crystal & symmetry & case & theory & remark & ΔE_f [eV] \\
\hline
TiNb2WAl12 & Cmm2 & neutral C interstitial, 48-atom cell, from the pure elements & SevenNet-0 (machine-learned potential) & - & 0.7 \\
Be3CdZn3S7 & R3m, no. 160 & neutral Be vacancy (V_{Be}) (site 1 of 3), 42-atom host supercell, chemical potentials taken from the elemental phases & TM & doubtful: it includes the strain energy of another functional's geometry & 4.1 \\